{"formula": "4H-SiC", "case": "Na substituting for C, 4H polytype, C(h) site, +2 charge state, 1 unpaired electron, off-site Na akin to an interstitial adjacent to a vacancy, 1×10^20 cm⁻³ defects, no phonon–carrier scattering, directional average", "xc": "r2SCAN + T-matrix and Boltzmann transport", "remark": "this method missed its lab check on dopants that give free carriers; the defect's scattering is probably a little low; leaves out scattering by the defect's spin or reorientation; may not be converged in the phonon mesh", "lattice thermal conductivity at 300 K with defect scattering from force-constant changes only [W/m·K]": 149}
{"formula": "CuCl2 (bulk)", "sg": "C2/m", "case": "etch reaction CuCl2(s) + 2 CH3SH(g) → Cu(SCH3)2(g) + 2 HCl(g)", "xc": "HSE06-D3(BJ)//r2SCAN+rVV10", "remark": "only r2SCAN+rVV10 has a lab check's verdict", "net reaction energy per atom removed [eV]": 2.24}
{"formula": "gas-phase RuOF4···SiH2Cl2 adduct formed prior to ligand exchange to RuOClF3 and SiH2ClF", "case": "spin-zero state", "xc": "r2SCAN-D4//ωB97X-D3(BJ)", "remark": "not checked against measurements", "H_rel (298 K, separated reactants as zero) [kJ mol⁻¹]": -11.2}
{"formula": "adsorption of MoO2Cl2 on GaAs(100)-(2×2) with As–As dimers, each bonded to one H", "case": "molecular adsorption, coverage 0.78 nm⁻²", "xc": "r2SCAN+rVV10", "shortest Mo(adsorbate)-As(surface) bond length [Å]": 2.69, "largest adsorption-induced change in Mo-Cl bond length [Å]": 0.171, "largest adsorption-induced change in Mo-O bond length [Å]": 0.016}
{"formula": "ordered Hf0.5Zr0.5O2", "sg": "Pc", "case": "complex formed by F substituting for O and Y substituting for Zr, polar orthorhombic phase, Hf and Zr in alternate (001) planes, charge -1, spin 1/2, on the O site with 1 Hf and 2 Zr at a mean 2.11 Å, about C1 symmetry, nucleus: O with 2 Zr at 2.01 to 2.21 Å and 1 Hf at 2.08 Å, 2.21 Å from the atom with the most spin", "xc": "PBEsol on HSE06 geometries", "remark": "this charge is never the stable one", "a_iso(¹⁷O) [MHz]": -3.30, "axial component of the ¹⁷O hyperfine tensor, (A∥ − A_iso)/2 [MHz]": -2.85, "eQV_zz/h at the ¹⁷O nucleus [MHz]": 1.43, "∫(ρ↑ − ρ↓) dV over the atom's Voronoi cell [electrons]": 0.048}
{"formula": "α-cristobalite SiO2 (101) with silanol number αOH = 4.9 nm⁻² (single silanols)", "case": "Ni atom (in H3N2Ni; bonded to 2 N, and to 2 O of the surface) of the adsorbed product of the step O-Ni(acac)* + N2H4 → O-Ni(NHNH2)* + Hacac (earlier: Ni(acac)2 binds at O-H and loses acac as Hacac), coverage 0.61 × 10¹⁴ cm⁻²", "xc": "r2SCAN ΔSCF on r2SCAN+rVV10 geometries", "remark": "not checked against measurements; the product may have lower forms; less sure for a transition metal in a compound", "initial-state part of the Ni 2p3/2 shift (relative to Ni bonded to 4 O in gaseous Ni(acac)2) [eV]": 0.10}
{"formula": "hydroxylated wurtzite ZnO(0001), with 5.6 bridging OH per nm²", "case": "surface Zn atom (bonded to 4 O, and to O of the adsorbate; 1.1 Å below the adsorbate-free surface's top heavy atom) beside the adsorbed product of the step OH* + H2O2 → OOH* + H2O, coverage 0.92 per nm²", "xc": "r2SCAN ΔSCF on r2SCAN+rVV10 geometries", "remark": "the slab has an unscreened polarization field; the slab's own field lowers the top's lines by roughly 0.2 eV against the substrate's; the product may have lower forms", "EB(Zn 2p3/2) − EB(substrate Zn 2p3/2) [eV]": 0.28, "initial-state Zn 2p3/2 chemical shift referenced to the substrate signal [eV]": -0.07}
{"formula": "diffusion of the Ti vacancy along the (113) twin boundary in C54 TiSi2", "case": "with a the shortest axis and c the longest", "xc": "GGA-PBEsol", "remark": "not checked against measurements", "defect segregation energy, E_seg, from the TiSi2 bulk to the boundary (negative for attraction) [eV]": -1.62}
{"formula": "W(CH2)(CH3)5–H bond-breaking step W(CH3)6* → W(CH2)(CH3)5* + H* on Si-terminated t-WSi2(112) with 3.2 N(CH3)2 nm⁻² preadsorbed", "case": "lateral cell area: 1.24 nm²", "xc": "harmonic transition-state theory on r2SCAN+rVV10//rev-vdW-DF2", "remark": "the same calculation in rev-vdW-DF2 missed its lab check on clean surfaces' barriers; may be too fast, as any rise to the separated fragments isn't counted", "log10 k_fwd (s⁻¹) at 200 °C": -2.0, "log10 k_fwd (s⁻¹) at 300 °C": 0.6, "log10 k_fwd (s⁻¹) at 400 °C": 2.5, "log10 γ (reaction probability per gas-phase collision with the surface, no blocking by the layer, 300 °C)": -10.9}
{"formula": "reaction Ni(CH2CHCH2)(Cp)* → Ni(Cp)* + CH2CHCH2* on Ni/Si-terminated NiSi(111) precovered with 1.9 (Cp) per nm²", "case": "lateral cell area: 1.54 nm²", "xc": "harmonic transition-state theory on rev-vdW-DF2", "remark": "this method missed its lab check on clean surfaces' barriers; DFT didn't follow the whole path; may be too fast, as any rise to the separated fragments isn't counted", "log10 k_fwd (s⁻¹) at 200 °C": 10.4, "log10 k_fwd (s⁻¹) at 300 °C": 11.0, "log10 k_fwd (s⁻¹) at 400 °C": 11.3, "log10 γ (reaction probability per gas-phase collision with the surface, no blocking by the layer, 300 °C)": 0.0}
{"formula": "CH2CHCH* → CHCHCH* + H* on δ-Ni2Si(100) (b < a < c), Ni-terminated, 15.3 Si nm⁻² precoverage", "case": "lateral cell area: 1.05 nm²", "xc": "harmonic transition-state theory on rev-vdW-DF2", "remark": "this method missed its lab check on clean surfaces' barriers", "log10 of the reverse rate constant in s⁻¹ at 300 °C, per site at unit coverages": 2.1}
{"formula": "RhCl(CO)* on CO-precovered Rh(211), 5.6 CO nm⁻²", "case": "lateral cell area: 1.07 nm²", "xc": "r2SCAN+rVV10//rev-vdW-DF2", "remark": "the same calculation in rev-vdW-DF2 missed its lab check on clean surfaces; an adsorbed state may be short-lived; the slab's lower magnetic state isn't used", "E_form (ref. Rh(s), CH4(g), H2O(g), HCl(g), H2(g)) [eV]": 0.07, "adsorption energy relative to that on the clean surface (positive = destabilized) [eV]": 0.60}
{"formula": "TiN", "sg": "Fm-3m", "case": "close-packed A-type step (square microfacet) on the Ti-terminated (111) surface, vicinal (223), terrace width = 12.0 Å, step height = 1 layer, unreconstructed, minimum-energy edge termination (PBEsol, midpoint μ), CN_min = 3 (N), N excess vs bulk + terraces = 1.3 atoms/period", "xc": "GGA-PBEsol", "decrease in step formation energy per step period upon structural relaxation [meV]": 961, "excess broken bonds over the flat terrace per repeat unit of the step edge (bond length ≤ 2.53 Å)": 0.00, "step-edge repeat length [Å]": 2.98, "ledge height [Å]": 2.43}
{"formula": "Ge-H bond oxidation by H2O2 with NH3 in aqueous solution, Ge(GeH3)3-H cluster model of germanium", "case": "concerted oxidation pathway, 3 extra explicit waters, 1 mol L⁻¹ pre-associated etchant", "xc": "PBE0-D3(BJ)/SMD//B3LYP-D4", "remark": "this method missed its lab check; the change with temperature is unreliable; ωB97M-V's barriers for Ge and SiGe are far above those from measured etch rates", "log10 k (Eyring, per bond, k in s⁻¹, 80 °C, 1 M preassociated etchant)": -6.4}
{"formula": "reaction Co(iPr-dad)2* → Co(CH3CH(CH3)NCHCNCH(CH3)CH3)(iPr-dad)* + H* on Si-terminated CoSi2(111) precovered with 4.0 CH3 per nm²", "case": "1.49 nm² cell, iPr-dad: 1,4-diisopropyl-1,4-diazabutadiene", "xc": "harmonic transition-state theory on rev-vdW-DF2", "remark": "this method missed its lab check on clean surfaces' barriers; the layer rearranges into a higher form than its reference, and a lower one may exist; any barrier to entering the layer is left out; may be too fast, as any rise to the separated fragments isn't counted", "log10 γ (reaction probability per gas-phase collision with the surface, no blocking by the layer, 300 °C)": -4.0}
{"formula": "monoclinic HfO2(001) on amorphous SiO2", "case": "O atom (bonded to 1 Si at 1.69 Å and 2 Hf at 2.14 to 2.19 Å; 2.7 Å from the defect's centre; 0.1 Å into the monoclinic HfO2 from the interface) at an O vacancy with added N (charge -1; 0.3 Å into the monoclinic HfO2 from the interface) in a stack", "xc": "PBEsol ΔSCF on HSE06 geometries", "remark": "atoms' shifts narrowly missed their lab check; one small model of the interface", "O 1s binding energy shift with respect to the average peak position within the monoclinic HfO2 without the defect [eV]": 0.49, "initial-state binding-energy shift ΔE_init of O 1s w.r.t. the interior average of pristine monoclinic-phase HfO2 [eV]": -0.01, "final-state relaxation contribution to the O 1s BE shift relative to the average for atoms inside pristine monoclinic HfO2 [eV]": 0.50}
{"formula": "a 4-atom Nb cluster on hydroxylated α-Al2O3(0001), with 15.3 bridging OH per nm²", "case": "lowest form found, unreacted with the surface", "xc": "GGA-PBEsol", "remark": "the same calculation in r2SCAN+rVV10 missed its lab check; rests on an intact structure that is metastable against reacting with the surface", "energy released per atom when isolated adatoms aggregate into the cluster (positive if exothermic) [eV]": 3.13, "energy per atom above the bulk-metal reference [eV]": 3.12, "ΔE of fission into supported clusters of size 2 and 2 [eV]": 4.00}
{"formula": "aqueous [MoO2(C3H2O4)(C3H3O4)(H2O)]⁻", "case": "distorted octahedral, singlet, ligand bound by 3 carboxyl O, protonated at carboxyl O; ligand, in any protonation state: malonate", "xc": "B3LYP-D4/C-PCM with no outer waters", "shortest Mo–O bond distance to the ligand's carboxyl O [Å]": 1.983, "greatest interatomic distance between molybdenum and a carboxyl oxygen bonded to it [Å]": 2.097, "r_min(Mo–O_oxo) [Å]": 1.696, "longest Mo–O_oxo bond length [Å]": 1.706, "Mo–OH₂ distance [Å]": 2.385}
{"formula": "HCO adsorbed on Ru(10-15) precovered with 1.2 dmpd per nm²", "case": "1.69 nm² cell, dmpd: 2,4-dimethylpentadienyl", "xc": "rev-vdW-DF2", "remark": "this method missed its lab check on clean surfaces; the clean surface's cell may differ in width", "adsorption energy relative to that on the clean surface (positive = destabilized) [eV]": -0.03}
{"formula": "HfO2(001) (monoclinic, clean surface)", "case": "surface Hf atom (bonded to 6 O; 0.9 Å below the adsorbate-free surface's top heavy atom) beside reacted SiMe3(NHSiMe3) (split into C3H10NSi (on Hf) and C3H9Si (on O)), coverage 0.95 × 10¹⁴ cm⁻²", "xc": "r2SCAN+rVV10", "remark": "the surface is metastable, as it has a lower form; other products may be lower", "smallest bonded Hf–O distance [Å]": 2.03, "longest Hf–O bond [Å]": 2.27}
{"formula": "metal-insulator-metal stack of monoclinic (010) ZrO2 with (001) TiN electrodes and an additional oxygen dose of 5.5 × 10¹⁴ atoms/cm²", "case": "O atom (bonded to 1 Ti at 1.92 Å and 2 Zr at 2.02 to 2.27 Å; 2.8 Å from the defect's centre; 2.1 Å into the monoclinic ZrO2(010) from the electrode's outer plane) at C on N's site (in the electrode's outer plane) in a stack", "xc": "PBEsol ΔSCF on r2SCAN geometries", "remark": "atoms' shifts narrowly missed their lab check; one small model of the interface", "ΔBE (O 1s, same atom, with defect minus without) [eV]": -0.06, "initial-state contribution to the O 1s core-level shift relative to the same atom without the defect [eV]": -0.11, "screening part of the defect-induced O 1s core-level shift (same atom, with vs. without the defect) [eV]": 0.05}
{"formula": "HfO2:(Y,Nb) in the polar Pca2₁ phase, on 6.25% and 6.25% of cation sites respectively", "case": "(001) film, +2% biaxial strain, Hf28Y2Nb2O64 SQS cell, homogeneous polarization switching with polar and spacer layers interchanged", "xc": "r2SCAN+rVV10", "remark": "this method missed its lab check; the path passes a structure below both polar states; real films switch at far lower fields", "intrinsic coercive field from the maximum slope of the switching path, forward [MV/cm]": 23.6, "backward-switching intrinsic Ec, from the steepest gradient of the energy–polarization path [MV/cm]": 34.9}
{"formula": "La2Si2O7 (amorphous)", "case": "reaction La-O + CH3OH → La-OCH3 + H-O of one molecule with one La-O bond, one representative scissile bond (2.74 Å), attacked La centre bound to 7 O, leaving-group O bound to 4 La at 94°, 105° and 133° to the scissile bond", "xc": "transition-state theory on r2SCAN+rVV10", "remark": "not checked against measurements; a learned potential made the glass; other bonds change too; may be several orders of magnitude too high; the search is unsure in glasses with a metal; no tunnelling or back reaction", "base-10 logarithm of the unimolecular rate constant in s⁻¹ for reaction of the pre-reactive complex at 25 °C": 9.0, "log10 of the number of reactions per bond per second at 25 °C when equilibrated with the gas at 1 bar": -26.3}
{"formula": "β-Si3N4(0001) with 6.0 NH2 and 6.0 NH per nm²", "case": "band of the antisymmetric N-H stretch of hydrogen-bonded NH2 bonded to Si (one mode per cell) at the reacting site after the step N-H* + Si(nPr)(OMe)3 → N-Si(nPr)(OMe)2* + MeOH, 1.5 nm² cell", "xc": "GGA-PBEsol", "remark": "the product may have lower forms", "average length of the stretching bonds [Å]": 1.024}
{"formula": "monoclinic ZrO2", "sg": "P21/c", "case": "F on O's site next to Sc on Zr's site, in its lowest form at each charge", "xc": "HSE", "remark": "the supercell may bias an open shell's anisotropy; not checked against measurements", "dE_f/dε_∥ ((001) biaxial strain, tension positive, charge state +1, EF = E_VBM) [meV/%]": 11, "first derivative of the defect formation energy with respect to tensile strain, [100] uniaxial stress, q = +1, Fermi level pinned at the top of the valence band [meV/%]": 3}
{"formula": "the reaction Si2H6* → SiH3SiH2* + H* on Si-terminated NbSi2(10-12) precovered with 13.7 Si per nm²", "case": "1.53 nm² cell", "xc": "optB88-vdW//rev-vdW-DF2", "remark": "the same calculation in rev-vdW-DF2 missed its lab check on clean surfaces' barriers; the layer has a lower arrangement that the search missed; it binds differently on the clean surface", "change in transition-state energy from the clean surface, with both energies relative to the gas [eV]": 1.01}
{"formula": "gas-phase ion-pair formation e⁻ + Se(NHMe)(NEtMe) → Se(NEtMe)⁻ + NHMe⁺ (rearranged) + e⁻", "xc": "PBE0-D3(BJ)//ωB97X-D3(BJ)", "remark": "not checked against measurements", "Eth (thermochemical, 0 K) [eV]": 6.66}
{"formula": "Re_2 supported on Si(100)(2×1)-H, two H per dimer (one on each dimer atom)", "case": "minimum-energy geometry found, adsorbate–surface reaction allowed", "xc": "HSE06+D3(BJ)//r2SCAN+rVV10", "remark": "the same calculation in r2SCAN+rVV10 missed its lab check; it reacts with the surface, and a lower structure may well be missing", "Eb/n relative to isolated gas-phase atoms (positive = bound) [eV]": 4.86}
{"formula": "gaseous Y(NMe2)2(OH)⁺", "case": "doublet, cation of: bis(dimethylamido)(hydroxo)yttrium", "xc": "ωB97X-D3(BJ)", "q_Hirshfeld(Y) [e]": 0.99, "minimum Hirshfeld charge of any NMe2 ligand [e]": -0.10, "maximum Hirshfeld charge among the dimethylamido ligands [e]": 0.36, "net Hirshfeld charge of the hydroxide ligand [e]": -0.26, "Hirshfeld ρs(Y)": 0.03, "minimum Hirshfeld fragment spin population ρs among the NMe₂ ligands": 0.01}
{"formula": "diamond (C)", "case": "complex formed by substitutional B and substitutional Si, charge +1, atom: C with 1 B at 1.53 Å and 3 C at 1.53 to 1.61 Å, 1.5 Å from the defect", "xc": "HSE06 ΔSCF on r2SCAN geometries", "remark": "such values missed their lab check; one k-point can split like atoms by about 0.3 eV", "C 1s core-level shift relative to the perfect crystal [eV]": 0.48}
{"formula": "cubic In2O3", "case": "complex formed by Ga substituting for In and Mg substituting for In, charge 0, spin 1/2, on the In site with 6 O at a mean 2.18 Å and the In site with 6 O at a mean 2.19 Å, about C1 symmetry, nucleus: In with 5 O at 2.11 to 2.20 Å, 2.57 Å from the atom with the most spin", "xc": "r2SCAN on HSE06 geometries", "remark": "a lower, rearranged state exists", "NQCC of ¹¹⁵In [MHz]": -131, "∫(ρ↑ − ρ↓) dV over the atom's Voronoi cell [electrons]": -0.004}
{"formula": "H interstitial in 10:1:1 (In:Ga:Zn) amorphous In-Ga-Zn oxide", "case": "EF at CBM, ½H2 as reference state, 177-atom structure no. 2", "xc": "r²SCAN", "remark": "a learned potential made the glass; the activation energy is too high, to judge by measurements", "formation energy of the most stable site plus percolation barrier for migration, charge +1 [eV]": -0.49}